Task: estimate the HSE06 result for monoclinic Br$_4$I$_2$K$_2$Nb in C2/m.
Answer: sizes of the largest moments within atomic spheres (Nb) 0.69 μB